First-principles data

tantalum carbide (Fm-3m), sulfur interstitial migration, at the rate-limiting saddle point for three-dimensional migration, S adjacent to 4 C and 3 Ta, while at equilibrium S replaces one C and pushes it off its site
functional: r²SCAN
lower local-mode energy ħω_⊥ of sulfur transverse to the path (frozen host): 63 meV
upper local-mode energy ħω_⊥ of sulfur transverse to the path (frozen host): 63 meV

pentatitanium trisilicide (P63/mcm), V_Ti–S complex, energetically most favorable Ti site, S adjacent to 5 Ti
functional: r²SCAN
S vibrational energy ħω (lowest of three modes, frozen host lattice): 31 meV
ħω_2 of S in the frozen host (ω1 ≤ ω2 ≤ ω3): 46 meV
energy of the highest of the three local vibrational modes of S in a frozen host lattice: 47 meV